First-principles data

TASK predicts that KNa4I5 [Immm] has a direction-averaged hole mass mh (harmonic mean) of 1.147 m0. MACE-MPA-0 (machine-learned potential) gives YCo3NiSn6 [Cm, #8] a bulk modulus B of 96 GPa. DFT-r2SCAN gives neutral antisite Fe on the Hf sublattice (Fe_Hf) (8-fold site) in Hf4FeZn3 [P4/mmm, #123] (32-atom supercell, referenced to the pure elements) (remark: doubtful: it includes the strain energy of another functional's geometry) a formation energy of 2.02 eV. r2SCAN+rVV10 predicts that the (110) facet of BaSrCrO4 [P21/m, #11] (8.0 Å slab) has an electron affinity of 1.34 eV.